First-principles data

Task: estimate the r²SCAN result for the (10-10) face of hafnium titanium silicide HfTiSi (P-62m) (thickness t = 12.0 Å).
Answer: mean nearest-neighbor separation 2.625 Å, slab thickness d between the centres of the outermost atoms 10.57 Å and shortest interatomic distance 2.529 Å

Task: estimate the LDA result for the (100) face of strontium oxide SrO$_2$ (Cmcm) (thickness t = 7.7 Å).
Answer: computed E$_g$ (direct) 2.851 eV

Task: estimate the r²SCAN result for a neutral calcium monovacancy in calcium gold antimonide Ca$_4$Au$_3$Sb (I4/mmm) (32-atom simulation cell).
Answer: density of states N(E) averaged over approximately E$_F$ ± 0.4 eV 0.367 states/eV per atom

Task: estimate the EAM (force field) result for the (110) face of intermetallic WPt$_2$Cu (P4/mmm) (thickness t = 7.8 Å).
Answer: surface formation energy 2.3 J/m^2

Task: estimate the EV93 result for Ga$_2$Ir$_2$Fe$_2$TiZr (P-4m2).
Answer: density of states N(E) averaged over approximately E$_F$ ± 0.4 eV 0.327 states/eV per atom

Task: estimate the BLYP result for a neutral nickel monovacancy in nickel silicide Ni$_2$Si$_3$ (P6$_3$/mmc) (40-atom simulation cell).
Answer: density of states N(E) averaged over approximately E$_F$ ± 0.4 eV 0.285 states/eV per atom

Q: What does optB88-vdW give for the (10-10) surface of Ca3RhGa3Ge2 (P-62m) (11.9 Å film)?
A: The density of states N(E) averaged over approximately E$_F$ ± 0.2 eV is 0.593 states/eV per atom.

Task: estimate the PBEsol result for intermetallic V$_2$CoPd (P4/mmm) (remark: without LO-TO splitting).
Answer: highest phonon wavenumber at q = 0 (without LO–TO splitting) 294 cm^-1

Q: What does HSE06 give for a neutral magnesium monovacancy (site 3 of 5) in intermetallic Mg$_{14}$InGa (P4/mmm) (64-atom simulation cell) (remark: doubtful)?
A: The density of states N(E) averaged over approximately E$_F$ ± 0.4 eV is 0.329 states/eV per atom.

Task: estimate the PBEsol result for Bi$_3$SbW$_2$O$_{12}$ (Cm).
Answer: mean atomic volume 14 Å^3/atom

Task: estimate the WC result for substitutional indium on the titanium site in barium silver titanium fluoride BaAg$_2$TiF$_8$ (P2/m) (substituted fraction x = 1/4).
Answer: computed widest gap in the density of states around E$_F$ 2.033 eV and computed E$_{gap}$ (HOMO-LUMO) 0.000 eV

Q: What does LDA give for a neutral Pt interstitial in SrPt2O6 (P-31m) (27-atom cell)?
A: The density of states N(E) averaged over approximately E$_F$ ± 0.4 eV is 0.473 states/eV per atom.

Q: What does vdW-DF-C09 give for TiS$_2$I$_2$ (P-1)?
A: The mean atomic volume is 27 Å^3/atom.

Q: What does PBEsol give for the (001) face of intermetallic CrCu$_8$ (I4/mmm) (thickness t = 7.3 Å)?
A: The computed band-gap energy is 0.0 eV.

Q: What does r2SCAN+SOC give for a neutral Se vacancy (site 2 of 3) in Pt5S2Se3Te5 (P3m1) (60-atom cell, from the pure elements) (remark: doubtful: it includes the strain energy of another functional's geometry)?
A: The defect formation enthalpy ΔH$_f$ is 1.6 eV.

Q: What does r²SCAN give for the rubidium thallium bromide Rb$_2$TlBr$_3$ (Immm) (remark: doubtful)?
A: The direction-averaged hole mass m$_h$ (harmonic mean) is 1.139 m₀.

Q: What does HSE12 give for Zr4PtSi (P4/mcc)?
A: The density of states N(E) averaged over approximately E$_F$ ± 0.4 eV is 0.656 states/eV per atom.

Q: What does HSE06 give for a neutral palladium monovacancy (site 2 of 3) in intermetallic Lu$_3$Pd$_4$ (R-3) (28-atom simulation cell)?
A: The density of states N(E) averaged over approximately E$_F$ ± 0.4 eV is 0.389 states/eV per atom.

Task: estimate the PBEsol result for the (11-20) surface of Zn2Al3 (P-3m1) (9.8 Å film).
Answer: surface formation energy 1.0 J/m^2

Q: What does PBEsol give for Ti5W (Cmmm)?
A: The mean atomic volume is 16 Å^3/atom.

Q: What does WC give for GaNbO4 (P2/c)?
A: The computed band-gap energy is 3.1 eV.

Task: estimate the LDA result for a neutral scandium-on-silver antisite defect in intermetallic ScAgZn$_2$ (Fm-3m) (32-atom simulation cell).
Answer: density of states N(E) averaged over approximately E$_F$ ± 0.4 eV 0.454 states/eV per atom

Task: estimate the MACE-MPA-0 (machine-learned potential) result for intermetallic Fe$_2$Co$_2$Al (R-3m) (remark: without LO-TO splitting).
Answer: highest phonon wavenumber at q = 0 (without LO–TO splitting) 340 cm^-1

Task: estimate the SevenNet-l3i5 (machine-learned potential) result for the (110) face of B2 ZnSc (thickness t = 9.3 Å).
Answer: surface formation energy 0.8 J/m^2

Q: What does r²SCAN give for Hf$_3$Ba$_3$As$_2$P$_4$ (P-1)?
A: The bulk modulus is 74 GPa.

Q: What does TM give for the (010) surface of Ca2GeS4 (Fddd) (12.1 Å film)?
A: The ionization potential (IP) is 6.1 eV.

Task: estimate the r2SCAN+SOC result for a neutral Pt interstitial in Sr2Pt4Ga3As (C222) (30-atom cell).
Answer: density of states N(E) averaged over approximately E$_F$ ± 0.4 eV 0.373 states/eV per atom

Task: estimate the HSE06 result for substitutional germanium on the aluminum site in intermetallic NbCo$_3$Al$_2$ (P4/mmm) (substituted fraction x = 1/8).
Answer: density of states N(E) averaged over approximately E$_F$ ± 0.4 eV 0.294 states/eV per atom

Q: What does PBEsol give for the (001) face of intermetallic In$_2$Sn (C2/m) (thickness t = 19.5 Å)?
A: The density of states N(E) averaged over approximately E$_F$ ± 0.2 eV is 0.478 states/eV per atom.

Q: What does r2SCAN+D3(BJ) give for Sn substituting for Sb (site 2 of 2) in SbS2 (C2/m) (1 in 12)?
A: The a is 15.35 Å, the lattice parameter b is 3.901 Å, the lattice parameter c is 11.60 Å, the average bond length at the dopant site (5 nearest neighbors) is 2.706 Å and the lattice volume change on a per-atom basis is -0.562 %.

Q: What does CHGNet 0.3.0 (machine-learned potential) give for the gallium vanadium oxide GaVO$_4$ (Cmcm)?
A: The bulk modulus is 69 GPa.

Task: estimate the r²SCAN result for the copper gallium telluride Cu$_4$GaTe$_5$ (R3m).
Answer: formation energy per atom -0.1 eV per atom